At the CCSD(T)//ωB97X-D3(BJ) level, the reaction SeHI(g) + e⁻ → SeI(g) + H⁻(g) (remark: not checked against measurements) shows a thermochemical reaction threshold ΔE(0 K) of 2.22 eV.
According to r2SCAN-D4//ωB97X-D3(BJ), the gas-phase ion-pair formation e⁻ + SiH2(OtBu) → SiH2⁻ + OtBu⁺ (rearranged) + e⁻ (remark: not checked against measurements) has a thermochemical reaction threshold ΔE(0 K) of 8.46 eV.
At the ωB97M-V//ωB97X-D3(BJ) level, the dissociative attachment process e + SnH3F → F + SnH3⁻ in the gas phase (remark: not checked against measurements) shows a thermochemical reaction threshold ΔE(0 K) of 3.15 eV.
According to B2GP-PLYP-D3(BJ)//ωB97X-D3(BJ), dissociative electron ionisation of an isolated AuCl(CO) molecule into AuCl⁺, neutral CO and 2 outgoing electrons (remark: not checked against measurements) has a thermochemical reaction threshold ΔE(0 K) of 12.81 eV.